Within r²SCAN, NbPd6Zn (space group P4/mmm) is found to have an average atomic basin volume of niobium from Bader analysis of 12.4 Å3, an average atomic basin volume of palladium from Bader analysis of 15.9 Å3 and an average atomic basin volume of zinc from Bader analysis of 11.7 Å3.

Within r²SCAN, Ag<sub>3</sub>Mg<sub>4</sub>Mo<sub>6</sub>O<sub>24</sub> (space group P-1) is found to have an average atomic basin volume of silver from Bader analysis of 18.7 Å3, an average atomic basin volume of magnesium from Bader analysis of 4.7 Å3, an average atomic basin volume of molybdenum from Bader analysis of 10.9 Å3 and an average atomic basin volume of oxygen from Bader analysis of 16.0 Å3.